Computed values

When the etch step (*Si)2(*SiF)GeF + HF(g) → (*Si)2GeF2 + *SiHF (HF breaking the Ge-Si dimer bond; Ge in place of the reacting Si atom) on Si(100)-(2×1), with one F on each dimer atom (1.18 nm² cell) is calculated with transition-state theory on r2SCAN+rVV10 (remark: this method missed its lab check on barriers), the log10 of the rate of crossing the barrier in s⁻¹ (from the gas at 1 Torr, per free site, 25 °C) is -15.9, the log10 of the rate of crossing the barrier in s⁻¹ (from the gas at 1 Torr, per free site, 250 °C) is -7.7, the log10 of the rate of crossing the barrier in s⁻¹ (from the gas at 1 Torr, per free site, 600 °C) is -3.3, the log10 of the rate constant of crossing the barrier in s⁻¹ (from the adsorbed state, 25 °C) is -13.2, the log10 of the rate constant of crossing the barrier in s⁻¹ (from the adsorbed state, 250 °C) is -2.0 and the log10 of the rate constant of crossing the barrier in s⁻¹ (from the adsorbed state, 600 °C) is 4.0.